* aluminum nitride (AlN) (P6<sub>3</sub>mc), ordered alloy formed by replacing 1 out of every 8 Al atoms with Ca, wurtzite structure, neutral Al7CaN8 cell of symmetry Cm, in tension along [0001], other stresses relaxed: r2SCAN (remark: the cell distorts with no load, and only one orientation of that was followed) interatomic distance of the most elongated Al-N neighbor pair at 11.7% strain in tension 2.300 Å, interatomic distance of the most elongated Al-N neighbor pair at 12.2% strain in tension 2.361 Å, interatomic distance of the most elongated Al-N neighbor pair at 12.5% strain in tension 2.392 Å, interatomic distance of the most elongated Al-N neighbor pair at 12.8% strain in tension 2.501 Å